DFT results

When zinc-blende GaN (biaxial ε∥ = -2.4%, (001) plane) is calculated with PBE+D3(BJ)-ATM, the strain-induced change in total energy is 11.07 meV atom⁻¹ and the average in-plane stress (tensile positive) is -6.578 GPa. When tetragonal CaLaScO4 (I4mm) is calculated with r²SCAN, the calculated VBM–CBM gap is 2.86 eV.